DFT results

Within DFT (PBE), a gallium-for-aluminum substitution in aluminum phosphate [I-4, #82] (substitution level 1/5) is found to have a calculated maximum bandgap in the neighbourhood of the Fermi energy of 5.508 eV and a calculated E_LUMO − E_HOMO of 5.508 eV. In experiments on undoped AlPO4 (phase not stated), the optical gap is 8.1 eV.